Compound, System, Functional, Remark, Result
anatase TiO₂ (I41/amd) containing 1.8×10²¹ cm⁻³ substitutional Sb on Ti sites (6.25% site fraction), "non-SOC calculation, ordered array of neutral impurities, host at its undoped r2SCAN lattice constants", TASK on r2SCAN geometries, not checked against measurements, shift of the valence band edge on doping (aligned at the host's cores) -0.131 eV; spectral weight kept by the valence band edge 98 %; share of the valence band edge on Sb 0.3 %; shift of the conduction band edge on doping (aligned at the host's cores) 0.125 eV; spectral weight kept by the conduction band edge 90 %; share of the conduction band edge on Sb 0.1 %
bismuth-doped InSb (F-43m) with a dopant concentration of 2.3×10²⁰ atoms/cm³ (1.56% of the antimony replaced), "neutral dopants in a periodic supercell, lattice constants fixed at the undoped r2SCAN+rVV10 values, without SOC", LAK on r2SCAN geometries, not checked against measurements, shift of the valence band edge on doping (aligned at the host's cores) 0.010 eV; spectral weight kept by the valence band edge 100 %; share of the valence band edge on Bi 1.5 %; shift of the conduction band edge on doping (aligned at the host's cores) -0.015 eV; spectral weight kept by the conduction band edge 100 %; share of the conduction band edge on Bi 0.8 %
"zinc-blende SiC (3C, F-43m) with 3.12% Pb substitution on the Si sublattice (1.5×10²¹ dopants/cm³)", "non-SOC calculation, ordered array of neutral impurities, host at its undoped r2SCAN lattice constants", r2SCAN meta-GGA, not checked against measurements, shift of the valence band edge on doping (aligned at the host's cores) 0.053 eV; spectral weight kept by the valence band edge 86 %; share of the valence band edge on Pb 4.5 %; shift of the conduction band edge on doping (aligned at the host's cores) 0.065 eV; spectral weight kept by the conduction band edge 96 %; share of the conduction band edge on Pb 3.2 %
MgZnO₂ (Pmc21) with 12.5% of the Mg sites occupied by Sn (2.6×10²¹ cm⁻³), "ordered alloy, periodically repeated neutral dopants, lattice constants fixed at the undoped r2SCAN values, no SOC", TASK on r2SCAN geometries, not checked against measurements; the host is distorted throughout the cell, shift of the valence band edge on doping (aligned at the host's cores) -0.066 eV; spectral weight kept by the valence band edge 81 %; share of the valence band edge on Sn 0.1 %
diamond (Fd-3m) with Te on 3.12% of the C sites (5.5×10²¹ cm⁻³), "periodic array of neutral dopants, at the undoped r2SCAN lattice, site symmetry 3m, no spin-orbit coupling", LAK on r2SCAN geometries, "not checked against measurements; another form is close in energy, and other methods may prefer it; its carriers are neither clearly free nor bound", shift of the valence band edge on doping (aligned at the host's cores) 0.177 eV; spectral weight kept by the valence band edge 83 %; share of the valence band edge on Te 11 %
SiGe (F-43m) with Zn on 6.25% of the Si sites (1.5×10²¹ cm⁻³), "ordered alloy, periodic array of neutral dopants, at the undoped r2SCAN lattice, no spin-orbit coupling", r2SCAN meta-GGA, not checked against measurements, shift of the valence band edge on doping (aligned at the host's cores) 0.395 eV; spectral weight kept by the valence band edge 82 %; share of the valence band edge on Zn 7.3 %; shift of the conduction band edge on doping (aligned at the host's cores) 0.168 eV; spectral weight kept by the conduction band edge 97 %; share of the conduction band edge on Zn 1.8 %
AlAs (F-43m) with Ge on 6.25% of the As sites (1.4×10²¹ cm⁻³), "periodic array of neutral dopants, at the undoped r2SCAN lattice, no spin-orbit coupling", r2SCAN meta-GGA, not checked against measurements, shift of the valence band edge on doping (aligned at the host's cores) 0.283 eV; spectral weight kept by the valence band edge 82 %; share of the valence band edge on Ge 18 %; shift of the conduction band edge on doping (aligned at the host's cores) 0.080 eV; spectral weight kept by the conduction band edge 99 %; share of the conduction band edge on Ge 2.2 %
GaP (F-43m) at 6.25% Si occupancy of the P site (1.5×10²¹ Si atoms per cm³), "non-SOC calculation, ordered array of neutral impurities, host at its undoped r2SCAN lattice constants", r2SCAN meta-GGA, not checked against measurements, shift of the valence band edge on doping (aligned at the host's cores) 0.267 eV; spectral weight kept by the valence band edge 89 %; share of the valence band edge on Si 8.1 %; shift of the conduction band edge on doping (aligned at the host's cores) 0.077 eV; spectral weight kept by the conduction band edge 99 %; share of the conduction band edge on Si 1.3 %
anatase TiO₂ (I41/amd) doped with Ce on 1.56% of the Ti sites (4.6×10²⁰ cm⁻³), "non-SOC calculation, ordered array of neutral impurities, host at its undoped r2SCAN lattice constants", r2SCAN meta-GGA, not checked against measurements, shift of the valence band edge on doping (aligned at the host's cores) -0.008 eV; spectral weight kept by the valence band edge 97 %; share of the valence band edge on Ce 0.8 %; shift of the conduction band edge on doping (aligned at the host's cores) 0.016 eV; spectral weight kept by the conduction band edge 97 %; share of the conduction band edge on Ce 0.1 %
"Hf-substituted α-Ga₂O₃ (R-3c) ([Hf] = 2.6×10²¹ cm⁻³, 6.25% of Ga sites)", "non-SOC calculation, ordered array of neutral impurities, host at its undoped r2SCAN lattice constants", TASK on r2SCAN geometries, not checked against measurements, shift of the valence band edge on doping (aligned at the host's cores) -0.142 eV; spectral weight kept by the valence band edge 93 %; share of the valence band edge on Hf 0.2 %; shift of the conduction band edge on doping (aligned at the host's cores) 0.054 eV; spectral weight kept by the conduction band edge 96 %; share of the conduction band edge on Hf 1.2 %